First-principles data

rev-vdW-DF2 run on transfer of hfac from adsorbed SiOC(CF₃)(CHC(CF₃)(O)) to the Rh(111) surface to leave an adsorbed Si atom, hfac: hexafluoroacetylacetonate finished: O-Si bond length in the transition state (breaking bond) = 2.56 angstrom, abs(ν_imag) at the TS, rigid slab = 86 cm⁻¹, net Bader charge of the adsorbate at the transition state = -0.25 e, E_ZPE(TS) − E_ZPE(IS) = -0.03 eV
rev-vdW-DF2 run on dissociation of SiIOC(CH₃)(CHC(CH₃)(O))* into acac* and SiI* on Si-terminated RhSi(011) (MnP structure, b < a < c setting), acac: acetylacetonate finished: O-Si bond length in the transition state (breaking bond) = 2.20 angstrom, abs(ν_imag) at the TS, rigid slab = 85 cm⁻¹, net Bader charge of the adsorbate at the transition state = -0.50 e, E_ZPE(TS) − E_ZPE(IS) = -0.06 eV